crystal, symmetry, case, functional, remark, isotropic ¹¹⁹Sn hyperfine coupling constant A_iso [MHz], anisotropic ¹¹⁹Sn hyperfine coupling constant b (A∥ = a + 2b) [MHz]
bixbyite indium oxide, -, "C on the O site paired with Sn on the In site, charge 0, spin 1/2, on the In site with 6 O at a mean 2.18 Å, about C1 symmetry, nucleus: Sn with 5 O at 2.09 to 2.16 Å and 1 C at 2.12 Å, part of the defect, 2.12 Å from the atom with the most spin", DD-PBE0 on HSE06 geometries, the isotropic part lacks core polarization, 525, 7.66
rutile SnO2, P42/mnm, "Rh on Sn's site, charge 0, spin 1/2, about D2h symmetry, nucleus: Sn with 6 O at 2.05 to 2.10 Å, 3.7 Å from the atom with the most spin, mean of 4 alike", HSE06, the isotropic part lacks core polarization, 31.6, 0.91